{"formula": "B atom replacing Si at the coincident-lattice interface between tetragonal MoSi2(110) and the (0001) face of Ti", "case": "one solute atom per 0.71 nm², with Ti strained 2.8% and 2.5% to fit a 4:9 surface-cell match at 0.1° rotation", "xc": "r2SCAN", "remark": "this method missed its lab check; an idealized interface, with no sites tried inside the Ti; a lower structure may exist; a lower, rearranged form isn't counted; the conductor would break within itself first", "Rice-Wang change in the work of separation per solute atom (negative if embrittling) (solute on the MoSi2 fracture surface) [eV]": 0.76, "change in the work of separation per area (solute on the MoSi2 fracture surface) [J/m²]": 0.17}
{"formula": "GaN(0001) with 0.75 ML OH and 0.25 ML H2O together capping every top Ga atom", "case": "N atom (in C5H16NSi, which has no bond to the surface; bonded to H, 2 C and Si; donating an H bond to O) of reacted SiMe3(NMe2) (turned into C5H16NSi (with H from the slab, with no bond to the surface)), adsorbed at a surface density of 0.95 × 10¹⁴ per cm²", "xc": "r²SCAN ΔSCF on r²SCAN+rVV10 geometries", "remark": "not checked against measurements; the slab has an unscreened polarization field; the surface is metastable, as it has a lower form; other products may be lower", "core-level N 1s binding-energy shift (relative to N bonded to 2 C and Si in gaseous SiMe3(NMe2)) [eV]": 2.49, "initial-state part of the N 1s shift (relative to N bonded to 2 C and Si in gaseous SiMe3(NMe2)) [eV]": 3.53, "final-state (screening) part of the N 1s shift (relative to N bonded to 2 C and Si in gaseous SiMe3(NMe2)) [eV]": -1.04}
{"formula": "initially bare MgO(100), with O replaced by 2 F at 5.7 per nm²", "case": "recoil ejection of MgF from the surface, single trajectory, E_recoil = 16.85 eV, MgF with its bridging ligands kicked collectively along the outward normal, 1 Mg–O + 3 Mg–F + 2 F–Mg bonds to the surface, Mg depth 0.16 Å below the top atom, cell area 1.41 nm², 0 K", "xc": "r²SCAN molecular dynamics", "magnetic moment within the MgF's atomic spheres (at 6.25 fs) [μB]": 0.00, "magnetic moment within the MgF's atomic spheres (at 12.56 fs) [μB]": 0.00, "magnetic moment within the MgF's atomic spheres (at 18.97 fs) [μB]": 0.00, "magnetic moment within the MgF's atomic spheres (at 25.47 fs) [μB]": 0.00, "magnetic moment within the MgF's atomic spheres (at 33.14 fs) [μB]": 0.00, "magnetic moment within the MgF's atomic spheres (at 41.96 fs) [μB]": 0.00}
{"formula": "clean C(100)-(2×1) surface of diamond, with symmetric dimers, after uptake of 2.0 Cl atoms/nm²", "case": "surface area of 1.01 nm² per cell", "xc": "r²SCAN+rVV10", "remark": "r2SCAN+rVV10's magnetism here may be an artefact", "number of broken back bonds in the cell": 0}